Formula  Case  Functional  Remark  Result
bare ($\bar{1}$11) surface of monoclinic HfO$_{2}$  O atom (bonded to C, and to Hf of the surface; O-C 1.29 Å, O-surface Hf 2.13 Å) of intact adsorbed CoCp(CO)2, coverage 0.76 per nm²  HSE06 ΔSCF on r2SCAN+rVV10 geometries  its lab check passed, but had no case like this  O 1s core-level binding energy (CLBE, from the surface's pre-adsorption vacuum level, aligned to one measured peak) 536.26 eV; binding energy offset of the oxygen 1s photoemission peak from the substrate's own peak 0.77 eV
a-SiO$_{2}$ functionalized with OH at 4.1 groups/nm²  surface O atom (bonded to H and Si, and to Hf of the adsorbate; 0.6 Å below the adsorbate-free surface's top heavy atom) beside intact adsorbed Hf(OEt)4, coverage 0.34 per nm²  HSE06 ΔSCF on r2SCAN+rVV10 geometries  its lab check passed, but had no case like this; one small patch, and a learned potential made the glass; the surface is metastable, as it has a lower form; at best metastable, as a reacted form is lower  O 1s core-level binding energy (CLBE, from the surface's pre-adsorption vacuum level, aligned to one measured peak) 539.40 eV; binding energy offset of the oxygen 1s photoemission peak from the substrate's own peak 1.23 eV
bare alpha-Al$_{2}$O$_{3}$ (0001)  surface O atom (bonded to W of the adsorbate; 4.6 Å above the adsorbate-free surface's top heavy atom) beside reacted WCl6 (split into Cl5OW (with O from the slab, on Al) and Cl (on Al)), coverage 0.73 per nm²  r2SCAN ΔSCF on r2SCAN+rVV10 geometries  its lab check passed, but had no case like this; other products may be lower; less sure, as electrons probably drifted into a level that the hole pulls down  O 1s core-level binding energy (CLBE, from the surface's pre-adsorption vacuum level, aligned to one measured peak) 537.09 eV; binding energy offset of the oxygen 1s photoemission peak from the substrate's own peak 1.75 eV; O 1s final-state shift vs. the substrate line -1.22 eV